Relaxed structures from a DFT study of Ar at the coincidence interface of Cu(111) with Ru(0001)

They can include metastable forms and reference structures, such as a clean host or a free molecule. Learned potentials proposed many of the starting structures, and made any amorphous part.

A periodic cell (ArCu107), relaxed in r2SCAN:
108
Lattice="10.727 0 0 0 10.727 0 0 0 10.727" pbc="T T T"
Cu 3.575 0.003 0
Ar 7.152 0 0
Cu 1.784 1.79 0
Cu 5.264 1.889 0.004
Cu 9.04 1.887 0.001
Cu 0.034 3.614 0.001
Cu 3.538 3.611 0
Cu 7.153 3.574 0.002
Cu 1.787 5.363 0
Cu 5.362 5.361 0
Cu 8.94 5.366 0
Cu 0.036 7.116 0
Cu 3.541 7.113 -0.001
Cu 1.791 8.937 0
Cu 0 10.724 0
Cu 1.785 0 1.79
Cu 0.015 1.799 1.8
Cu 3.555 1.8 1.8
Cu 1.786 3.582 1.798
Cu 5.352 3.593 1.803
Cu 8.95 3.596 1.801
Cu 0.006 5.364 1.798
Cu 3.569 5.362 1.798
Cu 7.151 5.366 1.789
Cu 1.788 7.144 1.798
Cu 5.351 7.134 1.8
Cu 8.95 7.133 1.8
Cu 0.019 8.926 1.798
Cu 3.557 8.928 1.8
Cu 5.265 0 1.889
Cu 7.153 1.885 1.891
Cu 7.15 8.84 1.889
Cu 9.038 10.725 1.89
Cu 0.035 0 3.612
Cu 3.54 0 3.612
Cu 1.786 1.797 3.583
Cu 5.351 1.799 3.596
Cu 8.95 1.799 3.595
Cu 0.005 3.582 3.582
Cu 3.567 3.582 3.583
Cu 7.152 3.612 3.612
Cu 1.786 5.364 3.582
Cu 5.353 5.365 3.583
Cu 8.948 5.364 3.583
Cu 0.006 7.146 3.582
Cu 3.568 7.144 3.583
Cu 7.152 7.116 3.613
Cu 1.787 8.929 3.582
Cu 5.352 8.925 3.596
Cu 8.95 8.927 3.596
Cu 7.151 10.724 3.578
Cu 1.787 0 5.364
Cu 8.939 0.001 5.362
Cu 0.006 1.798 5.364
Cu 3.569 1.798 5.364
Cu 7.151 1.79 5.362
Cu 1.787 3.582 5.363
Cu 5.353 3.583 5.363
Cu 8.948 3.582 5.362
Cu 0.006 5.364 5.364
Cu 3.569 5.363 5.364
Cu 7.151 5.363 5.364
Cu 1.788 7.145 5.364
Cu 5.353 7.145 5.365
Cu 8.948 7.143 5.364
Cu 0.005 8.929 5.363
Cu 3.568 8.929 5.364
Cu 7.151 8.936 5.365
Cu 5.363 10.726 5.365
Cu 0.035 -0.001 7.115
Cu 3.54 -0.001 7.115
Cu 7.15 0.003 7.149
Cu 1.788 1.797 7.145
Cu 5.351 1.799 7.131
Cu 8.95 1.801 7.131
Cu 0.006 3.582 7.144
Cu 3.569 3.581 7.145
Cu 7.149 3.61 7.114
Cu 1.788 5.363 7.145
Cu 5.353 5.363 7.144
Cu 8.948 5.361 7.144
Cu 0.007 7.144 7.144
Cu 3.57 7.144 7.145
Cu 7.15 7.114 7.115
Cu 1.788 8.929 7.144
Cu 5.351 8.927 7.132
Cu 8.95 8.927 7.131
Cu 5.263 0.002 8.838
Cu 9.037 -0.001 8.838
Cu 7.152 1.887 8.838
Cu 7.148 8.841 8.836
Cu 1.79 0 8.937
Cu 0.018 1.799 8.927
Cu 3.555 1.8 8.929
Cu 1.786 3.583 8.929
Cu 5.351 3.593 8.927
Cu 8.951 3.593 8.927
Cu 0.005 5.364 8.929
Cu 3.568 5.363 8.929
Cu 7.151 5.361 8.938
Cu 1.789 7.144 8.93
Cu 5.351 7.131 8.927
Cu 8.949 7.133 8.924
Cu 0.019 8.926 8.928
Cu 3.559 8.928 8.928
Cu 7.148 7.153 10.725
Cu 5.261 8.84 10.726
Cu 9.038 8.837 10.724

A periodic cell (ArCu108), relaxed in r2SCAN:
109
Lattice="10.727 0 0 0 10.727 0 0 0 10.727" pbc="T T T"
Cu 0.054 0.008 0.021
Cu 1.778 1.826 0.025
Cu 5.31 1.839 0.041
Cu 8.977 1.814 0.017
Cu 0.017 3.602 0.026
Cu 3.558 3.63 0.036
Cu 1.784 5.372 0.024
Cu 5.357 5.373 0.012
Cu 8.96 5.375 0.026
Cu 0.018 7.145 0.026
Cu 3.558 7.114 0.036
Cu 1.78 8.92 0.024
Cu 5.311 8.906 0.04
Cu 8.977 8.931 0.015
Cu 7.153 3.642 0.072
Cu 7.151 7.105 0.07
Cu 3.463 0.012 0.238
Cu 7.284 0.008 0.387
Cu 5.346 0.007 1.835
Cu 0.016 1.826 1.8
Cu 3.558 1.838 1.833
Cu 7.153 1.863 1.838
Cu 1.785 3.604 1.804
Cu 5.352 3.61 1.81
Cu 8.96 3.6 1.799
Cu 0.006 5.374 1.8
Cu 3.57 5.373 1.806
Cu 7.159 5.374 1.816
Cu 1.786 7.141 1.804
Cu 5.352 7.136 1.811
Cu 8.959 7.146 1.799
Cu 0.018 8.919 1.8
Cu 3.559 8.907 1.832
Cu 7.153 8.881 1.84
Cu 1.736 0.01 1.854
Cu 9.052 0.01 1.865
Cu 0.026 0.009 3.569
Cu 3.556 0.008 3.572
Cu 7.175 0.009 3.574
Cu 1.783 1.825 3.573
Cu 5.36 1.813 3.572
Cu 8.959 1.826 3.57
Cu 0.006 3.602 3.571
Cu 3.571 3.609 3.572
Cu 7.159 3.615 3.569
Cu 1.783 5.372 3.572
Cu 5.362 5.373 3.572
Cu 8.954 5.372 3.572
Cu 0.007 7.145 3.572
Cu 3.57 7.137 3.573
Cu 7.16 7.13 3.57
Cu 1.783 8.92 3.573
Cu 5.358 8.932 3.573
Cu 8.959 8.919 3.57
Cu 1.739 0.009 5.292
Cu 5.342 0.01 5.308
Cu 9.062 0.01 5.271
Cu 0.018 1.826 5.344
Cu 3.558 1.837 5.313
Cu 7.153 1.871 5.302
Cu 1.786 3.603 5.34
Cu 5.353 3.611 5.332
Cu 8.961 3.6 5.343
Cu 0.006 5.372 5.344
Cu 3.57 5.371 5.337
Cu 7.161 5.372 5.328
Cu 1.786 7.141 5.341
Cu 5.353 7.132 5.333
Cu 8.961 7.145 5.344
Cu 0.018 8.919 5.343
Cu 3.559 8.91 5.315
Cu 7.152 8.873 5.3
Cu 7.294 0.006 6.731
Cu 3.469 0.012 6.917
Cu 0.052 0.008 7.125
Cu 1.778 1.825 7.12
Cu 5.311 1.846 7.099
Cu 8.975 1.815 7.13
Cu 0.017 3.601 7.118
Cu 3.558 3.631 7.109
Cu 7.154 3.639 7.077
Cu 1.782 5.372 7.12
Cu 5.359 5.371 7.133
Cu 8.96 5.373 7.119
Cu 0.018 7.145 7.118
Cu 3.558 7.11 7.107
Cu 7.153 7.106 7.077
Cu 1.781 8.921 7.119
Cu 5.309 8.901 7.098
Cu 8.976 8.928 7.131
Cu 1.875 0.01 8.935
Cu 4.449 0 8.947
Ar 6.616 0.015 8.911
Cu 9.16 0.009 8.939
Cu 0.052 1.82 8.936
Cu 3.466 2.028 8.934
Cu 7.292 2.204 8.944
Cu 5.343 3.634 8.937
Cu 1.736 3.651 8.935
Cu 9.059 3.671 8.937
Cu 0.026 5.373 8.936
Cu 3.554 5.371 8.935
Cu 7.175 5.373 8.937
Cu 1.736 7.09 8.935
Cu 5.342 7.111 8.934
Cu 9.057 7.077 8.935
Cu 7.286 8.546 8.942
Cu 3.463 8.709 8.932
Cu 0.054 8.924 8.936

A periodic cell (ArCu90Ru48), relaxed in r2SCAN with the first 25 atoms held:
139
Lattice="8.8487 2.1895 0 -6.3205 6.5684 0 0 0 23.3596" pbc="T T T"
Ru 1.865 1.82 19.224
Ru -0.64 2.51 19.224
Ru 6.286 2.876 19.211
Ru 3.736 3.631 19.201
Ru 1.248 4.398 19.211
Ru -1.245 5.075 19.206
Ru 5.706 5.415 19.201
Ru -3.764 5.81 19.211
Ru 3.176 6.228 19.201
Ru -6.305 6.564 19.224
Ru 0.625 6.946 19.206
Ru -1.931 7.631 19.206
Cu 0.414 1.442 21.442
Cu 3.009 1.428 21.478
Cu 5.542 1.465 21.459
Cu 1.751 3.516 21.503
Cu -0.872 3.696 21.478
Cu 6.797 3.752 21.503
Cu 0.398 5.747 21.459
Cu -4.779 5.815 21.503
Cu -2.171 5.871 21.459
Cu 1.633 7.959 21.478
Cu 4.341 3.645 21.597
Cu -3.459 3.742 21.597
Cu 2.886 5.696 21.597
Cu 1.663 0.773 0.165
Cu 0.375 2.932 0.167
Cu 2.946 2.938 0.216
Cu 5.506 2.929 0.23
Cu 7.997 2.924 0.169
Cu -2.141 2.957 0.211
Cu -0.899 5.137 0.181
Cu 1.624 5.089 0.229
Cu -3.416 5.179 0.22
Cu -2.11 7.338 0.184
Cu 0.401 7.289 0.186
Cu 2.908 7.3 0.212
Cu 4.188 5.129 0.273
Cu -0.89 2.232 2.239
Cu 1.637 2.252 2.241
Cu -5.928 6.624 2.238
Cu -3.409 6.645 2.247
Cu -0.883 6.619 2.246
Cu 4.184 2.247 2.26
Cu 6.721 2.225 2.254
Cu -2.162 4.435 2.255
Cu 0.355 4.421 2.253
Cu 2.9 4.428 2.284
Cu 5.441 4.425 2.282
Cu 1.645 6.608 2.264
Cu 4.172 6.629 2.277
Cu 5.428 1.538 4.304
Cu 0.357 1.552 4.292
Cu 2.891 1.556 4.301
Cu -3.432 3.73 4.324
Cu -0.914 3.728 4.308
Cu 1.616 3.737 4.317
Cu 4.155 3.73 4.329
Cu 6.688 3.717 4.31
Cu -4.684 5.933 4.307
Cu -2.165 5.924 4.298
Cu 0.366 5.916 4.308
Cu 2.898 5.923 4.33
Cu 1.65 8.112 4.302
Cu 1.589 0.874 6.331
Cu -2.185 7.419 6.342
Cu 0.389 7.424 6.331
Cu -2.188 2.995 6.352
Cu 0.331 3.049 6.37
Cu 2.859 3.047 6.375
Cu 5.4 3.018 6.376
Cu 7.941 3.034 6.372
Cu -3.439 5.218 6.358
Cu -0.914 5.225 6.353
Cu 1.621 5.232 6.383
Cu 4.142 5.212 6.395
Cu 2.905 7.42 6.377
Cu -2.183 4.435 8.345
Cu -3.531 6.742 8.32
Cu -0.865 6.767 8.315
Cu 0.331 0.157 8.446
Cu 4.077 2.334 8.419
Cu 6.665 2.346 8.427
Cu 1.551 2.371 8.43
Cu 0.338 4.564 8.439
Cu 1.651 6.745 8.431
Cu -0.928 2.322 8.451
Cu 2.857 4.534 8.463
Cu 5.378 4.476 8.462
Cu 4.157 6.692 8.454
Cu 2.661 1.696 10.473
Cu 5.339 1.849 10.45
Cu -3.471 3.649 10.53
Cu -0.775 3.748 10.504
Cu -4.899 5.913 10.508
Ar -2.209 6.034 10.522
Cu 0.468 6.161 10.469
Cu 0.311 1.569 10.572
Cu 4.004 3.792 10.581
Cu 1.58 3.928 10.561
Cu 6.681 3.886 10.563
Cu 2.901 6.003 10.576
Cu 1.493 8.291 10.555
Ru 3.427 2.163 12.821
Ru 0.847 2.862 12.813
Ru 7.818 3.232 12.817
Ru -1.706 3.587 12.839
Ru 5.298 3.982 12.823
Ru 2.753 4.687 12.839
Ru 0.217 5.377 12.84
Ru 4.611 6.557 12.832
Ru -4.827 6.928 12.814
Ru 2.117 7.238 12.816
Ru -0.371 7.967 12.832
Ru -2.304 6.165 12.939
Ru 1.91 1.796 14.943
Ru -0.624 2.516 14.946
Ru 6.324 2.884 14.937
Ru -1.248 5.052 14.948
Ru 5.683 5.438 14.949
Ru 0.645 6.888 14.934
Ru -1.881 7.647 14.94
Ru 2.539 8.718 14.943
Ru 3.8 3.62 14.96
Ru 1.275 4.337 14.959
Ru -3.804 5.803 14.952
Ru 3.167 6.168 14.963
Ru 3.37 2.161 17.108
Ru 0.84 2.895 17.104
Ru 7.792 3.251 17.098
Ru -1.685 3.617 17.105
Ru 5.263 3.979 17.115
Ru 2.736 4.725 17.119
Ru 0.208 5.452 17.086
Ru -2.31 6.177 17.082
Ru 4.644 6.542 17.121
Ru -4.84 6.91 17.107
Ru 2.106 7.276 17.101
Ru -0.422 7.994 17.082

A periodic cell (ArCu90Ru48), relaxed in r2SCAN with the first 25 atoms held:
139
Lattice="8.8487 2.1895 0 -6.3205 6.5684 0 0 0 23.3596" pbc="T T T"
Ru 1.865 1.82 19.224
Ru -0.64 2.51 19.224
Ru 6.286 2.876 19.211
Ru 3.736 3.631 19.201
Ru 1.248 4.398 19.211
Ru -1.245 5.075 19.206
Ru 5.706 5.415 19.201
Ru -3.764 5.81 19.211
Ru 3.176 6.228 19.201
Ru -6.305 6.564 19.224
Ru 0.625 6.946 19.206
Ru -1.931 7.631 19.206
Cu 0.414 1.442 21.442
Cu 3.009 1.428 21.478
Cu 5.542 1.465 21.459
Cu 1.751 3.516 21.503
Cu -0.872 3.696 21.478
Cu 6.797 3.752 21.503
Cu 0.398 5.747 21.459
Cu -4.779 5.815 21.503
Cu -2.171 5.871 21.459
Cu 1.633 7.959 21.478
Cu 4.341 3.645 21.597
Cu -3.459 3.742 21.597
Cu 2.886 5.696 21.597
Cu 1.722 0.673 0.167
Cu 0.43 2.834 0.168
Cu 3.001 2.837 0.209
Cu 5.562 2.835 0.217
Cu 8.057 2.829 0.164
Cu -2.082 2.865 0.218
Cu -0.839 5.042 0.189
Cu 1.681 4.988 0.223
Cu -3.352 5.082 0.234
Cu -2.054 7.241 0.183
Cu 0.46 7.193 0.179
Cu 2.971 7.203 0.211
Cu 4.247 5.032 0.27
Cu -0.775 2.044 2.242
Cu 6.831 2.046 2.244
Cu 1.75 2.059 2.238
Cu -5.815 6.435 2.238
Cu -0.771 6.438 2.245
Cu 4.296 2.065 2.253
Cu 0.469 4.232 2.252
Cu 3.011 4.241 2.269
Cu 5.555 4.243 2.279
Cu -2.044 4.252 2.269
Cu 1.757 6.422 2.252
Cu 4.288 6.443 2.279
Cu -3.292 6.46 2.26
Cu 0.535 1.261 4.298
Cu 3.069 1.285 4.304
Cu -0.741 3.446 4.311
Cu 1.784 3.447 4.297
Cu -3.262 3.462 4.334
Cu 4.315 3.47 4.318
Cu 6.857 3.456 4.315
Cu 0.524 5.644 4.296
Cu 3.058 5.65 4.312
Cu -4.512 5.656 4.311
Cu -1.993 5.656 4.314
Cu -0.727 7.846 4.301
Cu 1.805 7.836 4.294
Cu 1.875 0.501 6.348
Cu 5.599 2.7 6.345
Cu 1.823 4.832 6.319
Cu 0.574 7.052 6.333
Cu 3.12 7.065 6.346
Cu 0.561 2.644 6.363
Cu -1.965 2.667 6.391
Cu 3.089 2.682 6.378
Cu 8.16 2.67 6.361
Cu -0.696 4.845 6.358
Cu -3.203 4.871 6.386
Cu 4.353 4.878 6.39
Cu -1.94 7.06 6.366
Cu 6.844 1.928 8.329
Cu 1.896 6.213 8.289
Cu -5.631 6.315 8.349
Cu 4.37 1.897 8.421
Cu 0.612 4.022 8.391
Cu 3.128 4.083 8.448
Cu -0.621 6.237 8.399
Cu 4.43 6.3 8.447
Cu -0.674 1.859 8.465
Cu 1.878 1.891 8.464
Cu -1.902 4.057 8.454
Cu 5.628 4.101 8.463
Cu -3.127 6.271 8.454
Cu 0.751 5.311 10.398
Cu -0.805 7.579 10.433
Cu 6.808 3.365 10.53
Cu -1.715 5.379 10.543
Cu 3.385 5.421 10.502
Cu -4.212 5.521 10.547
Ar 1.9 7.644 10.517
Cu 3.115 1.066 10.556
Cu 0.663 1.236 10.558
Cu -0.585 3.24 10.55
Cu 4.42 3.197 10.55
Cu -3.094 3.335 10.591
Cu 2.016 3.307 10.571
Ru 1.476 0.367 12.823
Ru 3.347 2.224 12.822
Ru 0.809 2.924 12.818
Ru -1.714 3.681 12.835
Ru 5.278 4.029 12.824
Ru 2.692 4.734 12.817
Ru 0.157 5.502 12.826
Ru -2.366 6.255 12.818
Ru 4.596 6.549 12.819
Ru -1.03 1.131 12.858
Ru 5.88 1.503 12.862
Ru 2.091 7.303 12.933
Ru 4.402 1.105 14.932
Ru 1.875 1.833 14.947
Ru 3.776 3.664 14.943
Ru 1.238 4.388 14.929
Ru -1.292 5.116 14.94
Ru -3.811 5.834 14.948
Ru 3.154 6.194 14.948
Ru 0.599 6.937 14.941
Ru -0.005 0.018 14.964
Ru -0.652 2.563 14.963
Ru 6.307 2.933 14.956
Ru 5.669 5.474 14.967
Ru 3.356 2.184 17.096
Ru 0.829 2.92 17.102
Ru 7.781 3.272 17.114
Ru -1.695 3.642 17.107
Ru 5.247 4 17.119
Ru 2.719 4.743 17.114
Ru 0.194 5.474 17.082
Ru -2.324 6.199 17.08
Ru 4.631 6.56 17.122
Ru -4.849 6.926 17.107
Ru 2.094 7.292 17.105
Ru -0.438 8.017 17.087

A periodic cell (ArCu90Ru48), relaxed in r2SCAN with the first 25 atoms held:
139
Lattice="8.8487 2.1895 0 -6.3205 6.5684 0 0 0 23.3596" pbc="T T T"
Ru 1.865 1.82 19.224
Ru -0.64 2.51 19.224
Ru 6.286 2.876 19.211
Ru 3.736 3.631 19.201
Ru 1.248 4.398 19.211
Ru -1.245 5.075 19.206
Ru 5.706 5.415 19.201
Ru -3.764 5.81 19.211
Ru 3.176 6.228 19.201
Ru -6.305 6.564 19.224
Ru 0.625 6.946 19.206
Ru -1.931 7.631 19.206
Cu 0.414 1.442 21.442
Cu 3.009 1.428 21.478
Cu 5.542 1.465 21.459
Cu 1.751 3.516 21.503
Cu -0.872 3.696 21.478
Cu 6.797 3.752 21.503
Cu 0.398 5.747 21.459
Cu -4.779 5.815 21.503
Cu -2.171 5.871 21.459
Cu 1.633 7.959 21.478
Cu 4.341 3.645 21.597
Cu -3.459 3.742 21.597
Cu 2.886 5.696 21.597
Cu 1.665 0.836 0.161
Cu -2.137 3.02 0.208
Cu 0.378 2.997 0.167
Cu 2.947 3.004 0.214
Cu 5.509 2.993 0.231
Cu 8 2.987 0.169
Cu -3.417 5.24 0.211
Cu -0.896 5.2 0.181
Cu 1.623 5.157 0.233
Cu -2.109 7.401 0.182
Cu 0.401 7.353 0.189
Cu 2.907 7.365 0.213
Cu 4.187 5.191 0.27
Cu 0.394 0.178 2.236
Cu -0.885 2.358 2.24
Cu 1.639 2.373 2.236
Cu -0.88 6.742 2.248
Cu -3.406 6.762 2.239
Cu 4.186 2.368 2.253
Cu 6.728 2.352 2.253
Cu 0.357 4.547 2.26
Cu 5.444 4.549 2.275
Cu -2.161 4.556 2.252
Cu 2.9 4.55 2.284
Cu 1.646 6.733 2.265
Cu 4.172 6.748 2.271
Cu 0.365 1.73 4.291
Cu 2.895 1.728 4.289
Cu 5.444 1.724 4.293
Cu -3.433 3.909 4.32
Cu -0.913 3.912 4.31
Cu 1.619 3.912 4.318
Cu 4.159 3.903 4.318
Cu 6.686 3.913 4.304
Cu -4.685 6.106 4.297
Cu -2.16 6.1 4.297
Cu 0.37 6.099 4.316
Cu 2.894 6.1 4.329
Cu 1.649 8.293 4.305
Cu -0.93 1.105 6.335
Cu 1.607 1.094 6.331
Cu 4.179 1.094 6.306
Cu -2.191 3.278 6.378
Cu 0.328 3.286 6.365
Cu 2.867 3.265 6.367
Cu 5.418 3.268 6.372
Cu 4.139 5.422 6.368
Cu -3.437 5.459 6.351
Cu -0.907 5.466 6.367
Cu 1.618 5.456 6.392
Cu 2.892 7.648 6.366
Cu 0.387 7.657 6.361
Cu 0.276 0.472 8.332
Cu -3.394 7.051 8.288
Cu 1.547 2.644 8.403
Cu 4.125 2.642 8.4
Cu 6.659 2.643 8.449
Cu -0.961 2.661 8.442
Cu -2.186 4.844 8.432
Cu 0.338 4.846 8.449
Cu 4.147 6.912 8.359
Cu -0.874 7.047 8.382
Cu 2.85 4.794 8.473
Cu 5.397 4.796 8.464
Cu 1.641 7.015 8.465
Cu 2.796 2.171 10.414
Cu -2.041 6.493 10.402
Cu 0.178 2.076 10.507
Cu 5.261 2.112 10.519
Cu -3.299 4.08 10.525
Cu -0.897 4.316 10.537
Ar -4.706 6.389 10.517
Cu 0.371 6.448 10.542
Cu 7.752 1.975 10.554
Cu 1.515 4.186 10.582
Cu 4.108 4.237 10.562
Cu 6.649 4.157 10.578
Cu 2.84 6.245 10.573
Ru 3.425 2.113 12.827
Ru 0.883 2.844 12.814
Ru 7.825 3.219 12.803
Ru -1.699 3.544 12.816
Ru 5.298 3.926 12.826
Ru 2.766 4.682 12.831
Ru 0.218 5.355 12.832
Ru 2.091 7.232 12.837
Ru -0.389 7.917 12.819
Ru -2.304 6.095 12.861
Ru 4.626 6.48 12.88
Ru -4.824 6.868 12.931
Ru 1.913 1.782 14.944
Ru -0.618 2.493 14.943
Ru 6.33 2.853 14.936
Ru 3.796 3.592 14.944
Ru -1.254 5.035 14.941
Ru 5.695 5.406 14.946
Ru -1.886 7.598 14.924
Ru 1.278 4.32 14.962
Ru -3.777 5.764 14.963
Ru 3.161 6.145 14.969
Ru 0.642 6.869 14.954
Ru 2.524 8.697 14.96
Ru 3.372 2.147 17.104
Ru 0.842 2.884 17.11
Ru 7.792 3.242 17.103
Ru -1.683 3.603 17.098
Ru 5.262 3.964 17.111
Ru 2.736 4.711 17.12
Ru 0.207 5.437 17.084
Ru -2.308 6.163 17.088
Ru 4.644 6.526 17.126
Ru -4.838 6.897 17.11
Ru 2.106 7.264 17.109
Ru -0.426 7.982 17.078

A periodic cell (ArCu90Ru48), relaxed in r2SCAN with the first 25 atoms held:
139
Lattice="8.8487 2.1895 0 -6.3205 6.5684 0 0 0 23.3596" pbc="T T T"
Ru 1.865 1.82 19.224
Ru -0.64 2.51 19.224
Ru 6.286 2.876 19.211
Ru 3.736 3.631 19.201
Ru 1.248 4.398 19.211
Ru -1.245 5.075 19.206
Ru 5.706 5.415 19.201
Ru -3.764 5.81 19.211
Ru 3.176 6.228 19.201
Ru -6.305 6.564 19.224
Ru 0.625 6.946 19.206
Ru -1.931 7.631 19.206
Cu 0.414 1.442 21.442
Cu 3.009 1.428 21.478
Cu 5.542 1.465 21.459
Cu 1.751 3.516 21.503
Cu -0.872 3.696 21.478
Cu 6.797 3.752 21.503
Cu 0.398 5.747 21.459
Cu -4.779 5.815 21.503
Cu -2.171 5.871 21.459
Cu 1.633 7.959 21.478
Cu 4.341 3.645 21.597
Cu -3.459 3.742 21.597
Cu 2.886 5.696 21.597
Cu 1.628 0.796 0.165
Cu 5.468 2.95 0.233
Cu 7.961 2.946 0.169
Cu -2.177 2.977 0.211
Cu 0.339 2.953 0.168
Cu 2.91 2.96 0.216
Cu 1.587 5.112 0.222
Cu -3.452 5.201 0.215
Cu -0.933 5.157 0.178
Cu 0.365 7.312 0.183
Cu 2.873 7.325 0.208
Cu -2.146 7.361 0.183
Cu 4.152 5.151 0.269
Cu 0.32 0.101 2.236
Cu -0.96 2.274 2.243
Cu 1.566 2.294 2.243
Cu -3.479 6.686 2.241
Cu -0.952 6.661 2.24
Cu 4.111 2.289 2.262
Cu 6.649 2.271 2.254
Cu -2.227 4.477 2.251
Cu 0.289 4.465 2.254
Cu 2.829 4.472 2.277
Cu 5.371 4.466 2.277
Cu 1.577 6.655 2.251
Cu 4.104 6.673 2.268
Cu 0.255 1.613 4.303
Cu 2.783 1.614 4.303
Cu 5.321 1.597 4.3
Cu -3.53 3.792 4.309
Cu -1.008 3.787 4.308
Cu 1.518 3.798 4.321
Cu 4.048 3.791 4.323
Cu 6.578 3.788 4.316
Cu -4.789 5.999 4.295
Cu -2.264 5.986 4.289
Cu 0.274 5.987 4.295
Cu 2.794 5.989 4.313
Cu 1.531 8.182 4.293
Cu -3.576 5.311 6.332
Cu -1.014 5.32 6.318
Cu -2.328 7.493 6.347
Cu 2.73 7.525 6.322
Cu 1.461 0.948 6.357
Cu -2.317 3.11 6.366
Cu 0.208 3.126 6.386
Cu 2.729 3.114 6.386
Cu 5.26 3.079 6.357
Cu 7.785 3.134 6.372
Cu 1.497 5.316 6.378
Cu 4.006 5.292 6.359
Cu 0.231 7.506 6.355
Cu -2.277 4.666 8.308
Cu 3.903 6.829 8.301
Cu 0.13 0.277 8.415
Cu 3.915 2.413 8.447
Cu 5.22 4.533 8.362
Cu 0.208 4.662 8.433
Cu -3.672 6.807 8.388
Cu 1.442 6.845 8.436
Cu -1.082 6.851 8.363
Cu 1.405 2.448 8.459
Cu 6.482 2.437 8.458
Cu -1.109 2.462 8.472
Cu 2.71 4.62 8.467
Cu -5.137 6.117 10.449
Cu -2.361 6.276 10.36
Cu 2.511 1.63 10.537
Cu 5.102 1.836 10.514
Ar -3.685 3.988 10.51
Cu -0.951 4.051 10.511
Cu 2.468 6.075 10.539
Cu 0.043 6.277 10.489
Cu 0.093 1.778 10.559
Cu 3.816 3.795 10.591
Cu 1.42 3.934 10.564
Cu 6.511 3.891 10.561
Cu 1.317 8.322 10.574
Ru 3.453 2.143 12.827
Ru 0.882 2.834 12.832
Ru 7.828 3.221 12.813
Ru 2.769 4.691 12.821
Ru 0.242 5.36 12.818
Ru -4.789 6.896 12.815
Ru 2.156 7.245 12.806
Ru -0.344 7.948 12.823
Ru -1.651 3.548 12.886
Ru 5.301 3.937 12.859
Ru -2.263 6.145 12.854
Ru 4.669 6.514 12.926
Ru 6.348 2.866 14.945
Ru -1.236 5.055 14.934
Ru -3.762 5.807 14.942
Ru 0.668 6.877 14.931
Ru -1.869 7.618 14.93
Ru 2.562 8.711 14.94
Ru 1.928 1.783 14.955
Ru -0.604 2.498 14.959
Ru 3.809 3.608 14.964
Ru 1.292 4.33 14.962
Ru 5.714 5.408 14.97
Ru 3.177 6.154 14.953
Ru 3.379 2.153 17.105
Ru 0.851 2.89 17.109
Ru 7.802 3.243 17.101
Ru -1.673 3.614 17.108
Ru 5.27 3.97 17.121
Ru 2.744 4.721 17.121
Ru 0.218 5.447 17.081
Ru -2.299 6.17 17.086
Ru 4.652 6.54 17.119
Ru -4.829 6.901 17.109
Ru 2.116 7.27 17.1
Ru -0.414 7.985 17.077
